First-principles data

ZrSiO₄ glass, point defect W(Zr), mean value for the sites sampled
functional: HSE06 hybrid DFT
remark: this method missed its lab check; a learned potential made the glass
E_vert(+2→+1) referenced to the valence band maximum: 3.99 eV
E_CBM − ε_vert(+2→+1): 1.57 eV
E_vert(+1→+2) referenced to the valence band maximum: 1.43 eV
E_CBM − ε_vert(+1→+2): 4.14 eV
E_vert(+1→0) referenced to the valence band maximum: 5.09 eV
E_CBM − ε_vert(+1→0): 0.47 eV

Zr₂Al₂O₇ glass, point defect C(Al), mean value for the sites sampled
functional: HSE06 hybrid DFT
remark: this method missed its lab check; a learned potential made the glass; only 1 of 6 sites gave a value
E_vert(0→-1) referenced to the valence band maximum: 5.35 eV
E_CBM − ε_vert(0→-1): -0.18 eV

SnGeSe glass (atomic ratio Sn:Ge:Se = 5:19:76)
functional: r2SCAN+rVV10
remark: a learned potential made the glass; this method failed its lab check; its conductivities tend to be low
Allen-Feldman thermal conductivity at 100 K: 0.122 W/(m·K)
Allen-Feldman thermal conductivity at 150 K: 0.129 W/(m·K)
Allen-Feldman thermal conductivity at 200 K: 0.132 W/(m·K)
Allen-Feldman thermal conductivity at 250 K: 0.134 W/(m·K)
Allen-Feldman thermal conductivity at 400 K: 0.136 W/(m·K)
Allen-Feldman thermal conductivity at 500 K: 0.136 W/(m·K)

Ti–Si–O glass (20.3 at.% Ti, 13 at.% Si and 66.7 at.% O)
functional: r2SCAN+rVV10
remark: a learned potential made the glass
glass-limit thermal conductivity at 300 K from Cahill's formula: 1.0 W/(m·K)
Cahill minimum lattice thermal conductivity κ_min at high temperature: 1.2 W/(m·K)
longitudinal speed of sound: 5.65 km s⁻¹
transverse sound velocity v_t: 3.09 km s⁻¹